{"compound": "Pd2Y5", "space_group": "C2/c", "method": "r2SCAN", "nearest neighbours (Y–Pd) [Å]": 2.83}
{"compound": "Mo2CeLaO8", "space_group": "I-4", "method": "r²SCAN+U", "nearest neighbours (Mo–O) [Å]": 1.85, "nearest neighbours (Ce–O) [Å]": 2.45, "nearest neighbours (La–O) [Å]": 2.47}
{"compound": "PuSrN2", "space_group": "P6_3/mmc", "method": "r2SCAN", "nearest neighbours (Pu–N) [Å]": 2.38, "nearest neighbours (Sr–N) [Å]": 2.73}
{"compound": "KTlAsSe3", "space_group": "Pmmn", "method": "r²SCAN+rVV10", "nearest neighbours (As–Se) [Å]": 2.34, "nearest neighbours (Tl–Se) [Å]": 3.27, "nearest neighbours (K–Se) [Å]": 3.35}
{"compound": "Al6PtGe2", "space_group": "P-62m", "method": "r2SCAN", "nearest neighbours (Al–Ge) [Å]": 2.54, "nearest neighbours (Pt–Al) [Å]": 2.57}
{"compound": "AuCu3Pd12", "space_group": "P4/mmm", "method": "r2SCAN", "nearest neighbours (Pd–Cu) [Å]": 2.70, "nearest neighbours (Pd–Pd) [Å]": 2.70, "nearest neighbours (Pd–Au) [Å]": 2.74}
{"compound": "HgLiCsCl4", "space_group": "P2_1/m", "method": "r²SCAN+rVV10", "nearest neighbours (Hg–Cl) [Å]": 2.41, "nearest neighbours (Li–Cl) [Å]": 2.41, "nearest neighbours (Cs–Cl) [Å]": 3.37}
{"compound": "HfMgAs2", "space_group": "R-3m", "method": "r2SCAN", "nearest neighbours (Hf–As) [Å]": 2.72, "nearest neighbours (Mg–As) [Å]": 2.76}
{"compound": "elpasolite SmNaCs2F6", "method": "r2SCAN", "nearest neighbours (Sm–F) [Å]": 2.24, "nearest neighbours (Na–F) [Å]": 2.32, "nearest neighbours (Cs–F) [Å]": 3.23}
{"compound": "La5Zn2In5", "space_group": "C2/m", "method": "r2SCAN", "nearest neighbours (Zn–In) [Å]": 2.84, "nearest neighbours (In–In) [Å]": 3.11, "nearest neighbours (La–Zn) [Å]": 3.15, "nearest neighbours (La–In) [Å]": 3.29}
{"compound": "NbScSi2O8", "space_group": "I-4m2", "method": "r2SCAN", "nearest neighbours (Si–O) [Å]": 1.62, "nearest neighbours (Nb–O) [Å]": 2.04, "nearest neighbours (Sc–O) [Å]": 2.10}
{"compound": "DyI2Cl", "space_group": "C2/m", "method": "r²SCAN+rVV10", "nearest neighbours (Dy–Cl) [Å]": 2.64, "nearest neighbours (Dy–I) [Å]": 3.01}